Calculated properties

1. amorphous SiO2 with one OH group to six Si (modelled as Si36O75H6), one CH4 molecule: r²SCAN+rVV10 (remark: not checked against measurements; the glass is a bond-switching model; in some cells counted from a lower form of the glass, or a lower path may be missing) activation energy for permeation, from the gas phase to the top of the easiest path through the glass (median of 5 cells) 0.86 eV, permeation activation energy E_P including zero-point energy (highest point of the easiest path across the glass, gas-phase reference, 5-cell median) 0.94 eV, migration barrier from the lowest-energy site to the highest saddle point on the most favorable path through the glass, median across 5 simulation cells 1.13 eV, migration energy E_m including zero-point energy (highest point of the easiest path across the glass, relative to the most stable site, 5-cell median) 1.19 eV